Computed values

Q: What does r2SCAN give for BiNaO6Sr3 in R-3c?
A: The frequency of the highest phonon mode is 601 cm^-1, the average phonon frequency is 264 cm^-1, the Debye temperature θ_D from the average phonon frequency is 506 K, the widest gap in the phonon density of states is 56 cm^-1, the zero-point energy is 49.1 meV/atom and the constant-volume specific heat capacity at 298 K is 0.396 J g⁻¹ K⁻¹.

Q: What does r2SCAN give for potassium hexahydro-closo-hexaborate in Fm-3m?
A: The frequency of the highest phonon mode is 2582 cm^-1, the average phonon frequency is 860 cm^-1, the Debye temperature θ_D from the average phonon frequency is 1650 K, the widest gap in the phonon density of states is 1448 cm^-1, the zero-point energy is 160.0 meV/atom and the constant-volume specific heat capacity at 298 K is 1.10 J g⁻¹ K⁻¹.

Task: estimate the r2SCAN result for herderite (BeCaFO4P).
Answer: frequency of the highest phonon mode 1191 cm^-1, ω_LO,max at Γ 1190 cm^-1, average phonon frequency 503 cm^-1, Debye temperature θ_D from the average phonon frequency 965 K, widest gap in the phonon density of states 96 cm^-1 and zero-point energy 93.6 meV/atom

Task: estimate the r2SCAN+rVV10 result for CsS4SiTm in P2_12_12_1.
Answer: frequency of the highest phonon mode 589 cm^-1, ω_LO,max at Γ 589 cm^-1, average phonon frequency 222 cm^-1, Debye temperature θ_D from the average phonon frequency 425 K, widest gap in the phonon density of states 95 cm^-1 and zero-point energy 41.2 meV/atom

Task: estimate the r2SCAN+rVV10 result for Ag2STe2 in C2/m.
Answer: frequency of the highest phonon mode 311 cm^-1, average phonon frequency 112 cm^-1, Debye temperature θ_D from the average phonon frequency 216 K, widest gap in the phonon density of states 46 cm^-1, zero-point energy 20.9 meV/atom and constant-volume specific heat capacity at 298 K 0.239 J g⁻¹ K⁻¹

Task: estimate the r2SCAN result for O4RuSr in I4_1/a.
Answer: frequency of the highest phonon mode 846 cm^-1, average phonon frequency 323 cm^-1, Debye temperature θ_D from the average phonon frequency 619 K, widest gap in the phonon density of states 375 cm^-1, zero-point energy 60.0 meV/atom and constant-volume specific heat capacity at 298 K 0.469 J g⁻¹ K⁻¹

Q: What does r2SCAN+rVV10 give for Nb2Se9 in P-1?
A: The frequency of the highest phonon mode is 328 cm^-1, the average phonon frequency is 165 cm^-1, the Debye temperature θ_D from the average phonon frequency is 316 K, the widest gap in the phonon density of states is 52 cm^-1, the zero-point energy is 30.7 meV/atom and the constant-volume specific heat capacity at 298 K is 0.287 J g⁻¹ K⁻¹.

Q: What does r2SCAN+U give for Ba3MgMo2O9 in C2?
A: The frequency of the highest phonon mode is 779 cm^-1, the average phonon frequency is 313 cm^-1, the Debye temperature θ_D from the average phonon frequency is 601 K, the widest gap in the phonon density of states is 26 cm^-1, the zero-point energy is 58.2 meV/atom and the constant-volume specific heat capacity at 298 K is 0.391 J g⁻¹ K⁻¹.

Task: estimate the r2SCAN+U result for EuFeO6Te in P-31c (remark: may be too low, without LO-TO splitting).
Answer: frequency of the highest phonon mode 705 cm^-1

Q: What does r2SCAN+rVV10 give for Ba2Cu2Se5Zr in C2/m (remark: may be too low, without LO-TO splitting)?
A: The frequency of the highest phonon mode is 227 cm^-1.

Task: estimate the r2SCAN result for Mg4O5Zn in C2/m.
Answer: frequency of the highest phonon mode 693 cm^-1, ω_LO,max at Γ 693 cm^-1, average phonon frequency 375 cm^-1, Debye temperature θ_D from the average phonon frequency 719 K, widest gap in the phonon density of states 0 cm^-1 and zero-point energy 69.7 meV/atom

Task: estimate the r2SCAN result for Al2CNb3 in P4_132.
Answer: frequency of the highest phonon mode 670 cm^-1, average phonon frequency 290 cm^-1, Debye temperature θ_D from the average phonon frequency 555 K, widest gap in the phonon density of states 173 cm^-1, zero-point energy 53.8 meV/atom and constant-volume specific heat capacity at 298 K 0.363 J g⁻¹ K⁻¹

Task: estimate the r2SCAN result for scandium oxysulfide in P-3m1.
Answer: frequency of the highest phonon mode 627 cm^-1, ω_LO,max at Γ 627 cm^-1, average phonon frequency 330 cm^-1, Debye temperature θ_D from the average phonon frequency 633 K, widest gap in the phonon density of states 0 cm^-1 and zero-point energy 61.3 meV/atom

Task: estimate the r2SCAN result for D019 Co3Pt.
Answer: frequency of the highest phonon mode 278 cm^-1, average phonon frequency 190 cm^-1, Debye temperature θ_D from the average phonon frequency 364 K, widest gap in the phonon density of states 10 cm^-1, zero-point energy 35.3 meV/atom and constant-volume specific heat capacity at 298 K 0.249 J g⁻¹ K⁻¹

Task: estimate the r2SCAN result for BaLa2O5Zn in I4/mcm.
Answer: frequency of the highest phonon mode 649 cm^-1, ω_LO,max at Γ 626 cm^-1, average phonon frequency 245 cm^-1, Debye temperature θ_D from the average phonon frequency 470 K, widest gap in the phonon density of states 52 cm^-1 and zero-point energy 45.6 meV/atom

Task: estimate the r2SCAN result for HfF4 in P21/c.
Answer: frequency of the highest phonon mode 664 cm^-1, average phonon frequency 304 cm^-1, Debye temperature θ_D from the average phonon frequency 583 K, widest gap in the phonon density of states 69 cm^-1, zero-point energy 56.5 meV/atom and constant-volume specific heat capacity at 298 K 0.402 J g⁻¹ K⁻¹

Task: estimate the r2SCAN result for Ba2GeO4 in P21/m.
Answer: frequency of the highest phonon mode 759 cm^-1, ω_LO,max at Γ 759 cm^-1, average phonon frequency 288 cm^-1, Debye temperature θ_D from the average phonon frequency 553 K, widest gap in the phonon density of states 216 cm^-1 and zero-point energy 53.6 meV/atom

Task: estimate the r2SCAN result for Ag2CdSiSeS3 in Cm.
Answer: frequency of the highest phonon mode 525 cm^-1, ω_LO,max at Γ 525 cm^-1, average phonon frequency 190 cm^-1, Debye temperature θ_D from the average phonon frequency 365 K, widest gap in the phonon density of states 94 cm^-1 and zero-point energy 35.4 meV/atom

Task: estimate the r2SCAN+U result for 6H-F3NiTl.
Answer: frequency of the highest phonon mode 508 cm^-1, average phonon frequency 209 cm^-1, Debye temperature θ_D from the average phonon frequency 400 K, widest gap in the phonon density of states 32 cm^-1, zero-point energy 38.8 meV/atom and constant-volume specific heat capacity at 298 K 0.350 J g⁻¹ K⁻¹

Task: estimate the r2SCAN result for B2FLi6O6Rb in Pnma.
Answer: frequency of the highest phonon mode 1396 cm^-1, ω_LO,max at Γ 1396 cm^-1, average phonon frequency 474 cm^-1, Debye temperature θ_D from the average phonon frequency 909 K, widest gap in the phonon density of states 243 cm^-1 and zero-point energy 88.2 meV/atom

Task: estimate the r2SCAN result for Bi3Al5O12 in Ia-3d.
Answer: frequency of the highest phonon mode 820 cm^-1, average phonon frequency 390 cm^-1, Debye temperature θ_D from the average phonon frequency 748 K, widest gap in the phonon density of states 60 cm^-1, zero-point energy 72.6 meV/atom and constant-volume specific heat capacity at 298 K 0.383 J g⁻¹ K⁻¹

Task: estimate the r2SCAN+rVV10 result for Mg2Se4Si in I-42m.
Answer: frequency of the highest phonon mode 461 cm^-1, ω_LO,max at Γ 461 cm^-1, average phonon frequency 203 cm^-1, Debye temperature θ_D from the average phonon frequency 390 K, widest gap in the phonon density of states 55 cm^-1 and zero-point energy 37.8 meV/atom

Q: What does r2SCAN give for sodium metaaluminate in P4_12_12?
A: The frequency of the highest phonon mode is 930 cm^-1, the ω_LO,max at Γ is 930 cm^-1, the average phonon frequency is 407 cm^-1, the Debye temperature θ_D from the average phonon frequency is 781 K, the widest gap in the phonon density of states is 126 cm^-1 and the zero-point energy is 75.7 meV/atom.

Q: What does r2SCAN+U give for O6Ta3Ti in R-3?
A: The frequency of the highest phonon mode is 753 cm^-1, the ω_LO,max at Γ is 752 cm^-1, the average phonon frequency is 355 cm^-1, the Debye temperature θ_D from the average phonon frequency is 681 K, the widest gap in the phonon density of states is 54 cm^-1 and the zero-point energy is 66.0 meV/atom.

In the lab, MnGeO3 (orthopyroxene (enstatite type), Pbca) shows a Debye temperature of 230 K (calorimetric, from heat capacity between 15.6 and 29 K).
Q: What does r2SCAN+U give for clinopyroxene manganese metagermanate?
A: The frequency of the highest phonon mode is 871 cm^-1, the ω_LO,max at Γ is 856 cm^-1, the average phonon frequency is 370 cm^-1, the Debye temperature θ_D from the average phonon frequency is 710 K, the widest gap in the phonon density of states is 119 cm^-1 and the zero-point energy is 68.8 meV/atom.

Task: estimate the r2SCAN result for AgCu2SbSe4 in I-42m (remark: may be too low, without LO-TO splitting).
Answer: frequency of the highest phonon mode 221 cm^-1

Q: What does r2SCAN give for LaNiSb in F-43m?
A: The frequency of the highest phonon mode is 172 cm^-1, the ω_LO,max at Γ is 167 cm^-1, the average phonon frequency is 114 cm^-1, the Debye temperature θ_D from the average phonon frequency is 218 K, the widest gap in the phonon density of states is 0 cm^-1 and the zero-point energy is 21.1 meV/atom.

Q: What does r2SCAN give for magnesium silicon phosphide in Pna2_1?
A: The frequency of the highest phonon mode is 532 cm^-1, the ω_LO,max at Γ is 532 cm^-1, the average phonon frequency is 295 cm^-1, the Debye temperature θ_D from the average phonon frequency is 566 K, the widest gap in the phonon density of states is 49 cm^-1 and the zero-point energy is 54.8 meV/atom.

Q: What does r2SCAN give for O2Rb2Sn in P2_12_12_1?
A: The frequency of the highest phonon mode is 624 cm^-1, the ω_LO,max at Γ is 624 cm^-1, the average phonon frequency is 194 cm^-1, the Debye temperature θ_D from the average phonon frequency is 372 K, the widest gap in the phonon density of states is 104 cm^-1 and the zero-point energy is 36.1 meV/atom.

Task: estimate the r2SCAN result for sodium silicide in C2/c.
Answer: frequency of the highest phonon mode 505 cm^-1, average phonon frequency 188 cm^-1, Debye temperature θ_D from the average phonon frequency 361 K, widest gap in the phonon density of states 102 cm^-1, zero-point energy 35.0 meV/atom and constant-volume specific heat capacity at 298 K 0.894 J g⁻¹ K⁻¹

Q: What does r2SCAN give for AuO4Sb in Cc?
A: The frequency of the highest phonon mode is 849 cm^-1, the ω_LO,max at Γ is 849 cm^-1, the average phonon frequency is 365 cm^-1, the Debye temperature θ_D from the average phonon frequency is 700 K, the widest gap in the phonon density of states is 44 cm^-1 and the zero-point energy is 67.9 meV/atom.

Task: estimate the r2SCAN result for Cu3In3O8 in P21/c.
Answer: frequency of the highest phonon mode 684 cm^-1, ω_LO,max at Γ 665 cm^-1, average phonon frequency 337 cm^-1, Debye temperature θ_D from the average phonon frequency 646 K, widest gap in the phonon density of states 0 cm^-1 and zero-point energy 62.6 meV/atom